With r²SCAN, we obtain for an O atom (neighbours Ga at 1.84 Å (which has 4 O), Ga at 1.85 Å (4 O), In at 2.16 Å (5 O); 2.94 Å from the defect) at an O vacancy (charge 0; the missing O was bonded to 2 Ga and 1 Zn; nearest metals Zn at 1.4 Å, Ga at 1.7 Å, Ga at 2.8 Å, Ga at 3.6 Å and In at 3.7 Å) in InGaZnO4 in a low-density amorphous state at 5.24 g/cm³ (remark: not checked against measurements; a learned potential made the glass; with the core hole its sign may differ) an initial-state ΔBE(O 1s) vs. the O mean in the defect-free film of 0.62 eV and an O 1s binding energy shift without final-state effects, relative to the same atom in the absence of the defect of 0.33 eV. With RPBE, we obtain for Cl substituting for Ni at the coincidence interface of NiAl(110) with bcc Ta(110) (one solute per 0.70 nm² of interface, lattice-matched at 2:3 surface cells with a 0° twist, mismatch strain of 0.1% and 0.1% taken up by Ta) (remark: the same calculation in r2SCAN missed its lab check; an idealized interface, with no sites tried inside the Ta; the conductor would break within itself first) a Δ(2γ_int) per solute atom in the Rice-Wang model, solute on the NiAl fracture surface (negative = embrittling) of -2.90 eV. Calculations on the splitting of adsorbed CH2CH into adsorbed CH2C and one hydrogen adatom on the nitrogen-terminated (10-11) plane of epsilon-phase TaN with optB88-vdW//rev-vdW-DF2 (remark: not checked against measurements) yield a reaction energy E_rxn, non-interacting separate adsorbates of -0.46 eV. Calculations on Mo(NH2)I* dissociation to Mo(NH2)* and I* on the Mo/N termination of β-Mo2N(001) with rev-vdW-DF2 yield a Mo-I separation at the saddle point for the dissociating bond of 3.69 angstrom, an abs(ν_imag) at the TS, rigid slab of 19 1/cm, a net Bader charge of the adsorbate at the transition state of -0.54 e and a change in forward activation energy on including zero-point energy of -0.01 eV. Calculations on slip along [0001] on the (01-10) plane of NbSi2 [P6222] (d = 0.66 Å between the atomic planes on either side of the cut) with r²SCAN (remark: not checked against measurements) yield a γus (normal relaxation only) of 3050 mJ/m², a position of the unstable stacking fault as a fraction of the slip vector (normal relaxation only) of 0.25 and a peak restoring shear stress from the GSFE curve, normal-only relaxation of 35.88 GPa. Calculations on a Si atom (bonded to 5 N at 1.81 to 1.92 Å; 3.1 Å into the amorphous Si3N4 from the interface at the N face (000-1) of Al0.25Ga0.75N) in a stack of Al0.25Ga0.75N with Si3N4 films on its polar faces with HSE06 (remark: one small model of the interface) yield a ground-state IAO charge of Si of 1.43 e. With ωB97X-D3(BJ), we obtain for gaseous SiFBr3⁺ (doublet, cation of: tribromofluorosilane) a largest ∠Br–Si–F of 116 °. Calculations on the electron-induced dipolar dissociation of gaseous NH2Br into H⁻ and NHBr⁺ with PBE0-D3(BJ)//ωB97X-D3(BJ) (remark: not checked against measurements; a ground state's spin is unsure) yield a 0 K thermochemical threshold energy of 13.33 eV. With ωB97M-V//PBE0-D3(BJ), we obtain for the gas-phase reaction Ga(nPr)3 → Ga(nPr)2 + nPr (remark: not checked against measurements) a ΔH_diss(298 K) of the bond of 302.3 kJ mol⁻¹, a Gibbs free energy of reaction at 298 K and 1 bar of 238 kJ mol⁻¹, a Gibbs free energy of reaction at 500 K and 1 bar of 193 kJ mol⁻¹ and a Gibbs free energy of reaction at 700 K and 1 bar of 148 kJ mol⁻¹. With rev-vdW-DF2, we obtain for CH3NH2 on Si-terminated hexagonal MoSi2(10-11) a shortest adsorbate-to-substrate N–Si bond distance of 1.98 angstrom, a C–H bond distance in the adsorbate of 1.10 angstrom, a C–N bond distance in the adsorbate of 1.49 angstrom and a maximum N-H bond length within the adsorbate of 1.04 angstrom. With r²SCAN with a full core hole, we obtain for an O atom (neighbours In at 2.12 Å (which has 5 O), In at 2.15 Å (5 O), In at 2.20 Å (5 O), In at 2.27 Å (6 O)) in amorphous InGaO_x (In/Ga = 3/1) (quenched structure 4, no defects, broadening of 1 eV, energy axis shifted so the ZnO peak matches experiment) (remark: such values missed their lab check; a learned potential made the glass) a X-ray absorption onset E_onset at the O K edge (0.25 Mb criterion) of 531.76 eV, a centre of gravity of the oxygen K-edge X-ray absorption spectrum over 528–548 eV of 538.20 eV, a photon energy of the 1st of 3 absorption maxima at the oxygen K edge of 533.2 eV, a hν at the 2nd of 3 O K-edge absorption maxima of 536.0 eV and an O K-edge XAS peak energy E_peak (3rd of 3) of 538.8 eV. With r²SCAN + SOC + Boltzmann transport with a constant mean free path, we obtain for Li2CdSn [Fm-3m] (r2SCAN structure) (remark: not checked against measurements; the lattice has imaginary phonons at 295 K in one or more functionals) a transverse orbital magnetoresistance Δρ/ρ at Bλ = 100 T nm (averaged over three axes) of 0.92 %, a transverse orbital magnetoresistance Δρ/ρ at Bλ = 1000 T nm (averaged over three axes) of 30 %, an orbital Δρ/ρ (B ∥ I, three-axis average, Bℓ = 100 T nm) of 0.47 % and an orbital Δρ/ρ (B ∥ I, three-axis average, Bℓ = 1000 T nm) of 9.8 %. Calculations on Nb on In's site in bixbyite In2O3 [Ia-3] (C2-symmetric In site, charge +2, no free-carrier scattering, 1e20 defects/cm³, 300 K, relaxation-time approximation) with r²SCAN + T-matrix and Boltzmann transport (remark: this method missed its lab check on dopants that give free carriers; the defect's scattering is probably a little low) yield an upper cutoff frequency for 50% of the cumulative phonon thermal conductivity of 1.5 THz and a Λph at 50% cumulative κph of 130 nm. With transition-state theory on optB88-vdW//r²SCAN+rVV10, we obtain for the reaction [C6H5O]* + MoO2Cl2 → Cl* + [C6H5O]MoO2Cl at a full inhibitor layer of phenol (bound by phenol → C6H5O* + H*; 1.7 per nm²), less one molecule per cell, on amorphous Si3N4 with 4.3×10¹⁴ cm⁻² NH2 and 4.3×10¹⁴ cm⁻² NH (in-plane cell area 1.16 nm², pressure of the gas 10 Pa) (remark: not checked against measurements; its edge-sharing tetrahedra may be unusually reactive; one patch of a glass that a learned potential made; the slab has a lower form; with estimated vibrations) a base-10 logarithm of the per-site net rate in s⁻¹ at 250 °C, assuming no competing reactions of -7.2, a base-10 logarithm of the per-site net rate in s⁻¹ at 400 °C, assuming no competing reactions of -5.9 and a base-10 logarithm of the per-site net rate in s⁻¹ at 550 °C, assuming no competing reactions of -5.1. Calculations on an isolated pair of neutral Cd and I atoms (lowest electronic state found, relative to the separate atoms) with scalar-relativistic PBE0 (remark: not checked against measurements) yield an E_int at R = 1.4 Å of 51.49 eV, an E_int at R = 1.5 Å of 34.07 eV, an E_int at R = 1.6 Å of 22.47 eV, an E_int at R = 1.8 Å of 9.262 eV, an E_int at R = 2 Å of 3.070 eV and an E_int at R = 2.2 Å of 0.229 eV. Calculations on vacancy-assisted nickel migration in HfN [Fm-3m] (substitutional on the Hf site, paired with V_Hf) with HSE06 on r²SCAN geometries (remark: not checked against measurements; a hybrid on so coarse a k-mesh is unreliable in a metal; activation energies built on it missed their lab check) yield a migration barrier in all three dimensions of 2.95 eV and an energy of the highest solute–vacancy exchange transition state above the lowest-energy solute–vacancy pair of 2.95 eV. Calculations on titanium on the molybdenum site at a pure edge dislocation with Burgers vector along ⟨100⟩ in Mo [Im-3m] (⟨100⟩(011) slip system, dislocation line along ⟨011⟩, one defect every 8.9 Å along the dislocation) with PBEsol yield a nearest-neighbor distance of Ti in the bulk of 2.72 angstrom and a Lowdin charge of Ti, bulk of 0.28 e. With PBE0-D3(BJ)//ωB97X-D3(BJ), we obtain for the gas-phase dissociative electron attachment e⁻ + c-C2H4O → C2H3O⁻ (SMILES [CH]1CO1) + H (parent molecule: ethylene oxide) (remark: not checked against measurements) a 0 K thermochemical threshold energy of 3.96 eV. Calculations on a free-standing 0.64 nm thick (001) film of RhSi [Pnma] (8 atomic layers, both faces Si-terminated and cut 0.93 Å above the next Rh layer, 300 K, current along [010], by projection on atomic spheres) with r²SCAN yield a proportion of the total ballistic conductance G_bal in atomic plane 1 from the top (a plane of silicon) of 7.4 %, a proportion of the total ballistic conductance G_bal in atomic plane 2 from the top (a plane of rhodium) of 21.0 %, a proportion of the total ballistic conductance G_bal in atomic plane 3 from the top (a plane of rhodium) of 17.5 % and a proportion of the total ballistic conductance G_bal in atomic plane 4 from the top (a plane of silicon) of 4.1 %. Calculations on the formation of adsorbed cyclopentadiene and H* from cyclo[CH2CH2CHCHCH]* on Rh(111) with harmonic transition-state theory on optB88-vdW//rev-vdW-DF2 (remark: the same calculation in rev-vdW-DF2 missed its lab check on barriers; the saddle is mainly another motion than the bond's breaking) yield a decadic logarithm of the forward rate coefficient in s⁻¹ at 200 °C of 9.1, a decadic logarithm of the forward rate coefficient in s⁻¹ at 300 °C of 9.7, a decadic logarithm of the forward rate coefficient in s⁻¹ at 400 °C of 10.2 and a log10 of the reverse rate constant in s⁻¹ at 300 °C, per site at unit coverages of 6.2. Calculations on the initial uptake of HfI4 after the inhibitor (dimethylamino)trimethylsilane (100 Pa; a layer with a one-molecule gap in each cell wherever it stays) on bare W(110) versus amorphous SiO2 with 4.1 OH per nm² (precursor at 10 Pa) with transition-state theory on r²SCAN+rVV10 (no better than guessing on published processes) (remark: this method missed its lab check on sticking probabilities; first steps on ideal surfaces, not a film's selectivity; one patch of a glass that a learned potential made; the reference surface relaxed to a lower form; the slab has a lower form; this approach missed its lab check on selectivity; uptake on SiO2 may be too high; uptake on W(110) may be too high) yield a log10 of the uptake rate ratio of W(110) to SiO2 at 150 °C of 4.3 and a log10 of the uptake rate ratio of W(110) to SiO2 at 250 °C of 4.5. With PBEsol ΔSCF on r²SCAN+rVV10 geometries, we obtain for a C atom (in C4F6; bonded to 2 F and C) of reacted hexafluorobutadiene (turned into C5H3F6 (with CH3 from the slab, on Si)) on α-cristobalite SiO2(101) surface with 2.4 OSi(CH3)3 and 2.4 OH groups per nm² (at a coverage of 0.61/nm²) (remark: not checked against measurements; one of several forms of this termination; other products may be lower) a chemical shift ΔEb of the carbon 1s binding energy relative to carbon bonded to 2 fluorine atoms and to carbon in C4F6 vapour of -1.67 eV. Calculations on the dissociation of an isolated OsH2 molecule into OsH and H⁻ upon capture of a free electron with B2GP-PLYP-D3(BJ)//ωB97X-D3(BJ) (remark: not checked against measurements) yield a 0 K thermochemical threshold energy of 2.21 eV. Calculations on gaseous WCl5(PMe3)⁻ (triplet, anion of: pentachloro(trimethylphosphine)tungsten) with ωB97X-D3(BJ) yield a Hirshfeld atomic charge of W of 0.28 e, a least positive chlorine partial atomic charge (Hirshfeld) of -0.35 e, a most positive Hirshfeld charge on a single Cl atom of -0.26 e, a Hirshfeld charge on the trimethylphosphine ligand of 0.12 e, a W Hirshfeld spin population of 1.50 and a lowest Hirshfeld spin population among the chlorine atoms of 0.07. Calculations on a pair of neutral Sc and Te atoms in vacuum (lowest electronic state found, unrestricted calculation) with scalar-relativistic MP2 (remark: unlike r2SCAN's) yield a N↑ − N↓ at 1.5 Å separation of 1. With r²SCAN+rVV10//rev-vdW-DF2, we obtain for the reaction CNH2* → CNH* + H* on Ru(10-15) (remark: the same calculation in rev-vdW-DF2 missed its lab check) an Ea from the adsorbed reactant of 0.83 eV. Calculations on a pair of neutral Ar and Cu atoms in vacuum (lowest-energy electronic state found) with scalar-relativistic r²SCAN yield a HOMO energy at 0.5 Å of -2.64 eV, a HOMO energy at 0.6 Å of -1.80 eV, a HOMO energy at 0.7 Å of -2.59 eV, a HOMO energy at 0.8 Å of -3.16 eV, a HOMO energy at 0.9 Å of -3.51 eV and a HOMO energy at 1 Å of -3.71 eV. Calculations on the aqueous half-reaction [Fe(H2O)6]³⁺ + e⁻ ⇌ [Fe(H2O)6]²⁺ with ωB97M-V/SMD//B3LYP-D4 with 12 explicit outer waters (remark: the method's mean absolute error on like measurements is 0.19 V) yield a standard electrode potential relative to the standard hydrogen electrode (SHE) of 1.03 V. Calculations on an O atom (bonded to 3 In and 1 Zn; 2.42 Å from the defect) at an O vacancy (charge 0; the missing O was bonded to 2 In and 2 Zn; nearest metals In at 1.5 Å, Zn at 1.9 Å, In at 2.6 Å, Zn at 3.0 Å and Zn at 3.0 Å) in amorphous In-Zn oxide (In:Zn = 1:2) with HSE06 on r²SCAN geometries (remark: such values missed their lab check; a learned potential made the glass; the sign means little, as η is near 1) yield a ¹⁷O quadrupole coupling constant (C_Q) of 2.65 MHz. With HSE06 on r²SCAN geometries, we obtain for an H atom (of a hydroxyl; nearest O at 0.990 and 1.81 Å; its O has Ga at 1.85 Å (which has 4 O), In at 2.16 Å (5 O)) at interstitial H (charge +1; as a hydroxyl; nearest metals Ga at 2.4 Å, Ga at 2.6 Å, In at 2.8 Å, Zn at 3.1 Å and In at 3.3 Å) in amorphous phase of In-Ga-Zn-O with 1:1:2 cation stoichiometry (remark: such values missed their lab check, which had only other elements; a learned potential made the glass) a C_Q (e²qQ/h) of ²H of 0.219 MHz and an EFG tensor asymmetry of 0.09. With r²SCAN+rVV10, we obtain for H2O adsorbed on a full inhibitor layer of acetylacetone (enol) (bound by Hacac + OH* → C5H7O2* + H2O; 3.0 per nm²) on hydroxylated monoclinic ZrO2(-111) with 4.5 bridging OH nm⁻² (supercell area of 1.33 nm²) a shortest oxygen–zirconium distance, from the molecule to the surface of 2.36 angstrom, a shortest hydrogen–oxygen distance, from the molecule to the surface of 1.82 angstrom and a net Bader charge on the adsorbed molecule of 0.01 e. With r²SCAN on r²SCAN+rVV10 geometries, we obtain for a surface Al atom (bonded to 6 Ru and 2 Al, and to O of the adsorbate; level with the adsorbate-free surface's top heavy atom; one of 3 alike) beside reacted O3 (split into 3 × O (on Al and Ru)) on clean (110) surface of RuAl (at a coverage of 1.00/nm²) (remark: other products may be lower) a Bader charge on Al in the ground state of 2.01 e, a final-state Bader charge of Al, including the core-hole charge of 0.96 e and a full span of initial-state Al 2p3/2 XPS shifts within the set of like atoms (highest − lowest) of 0.08 eV.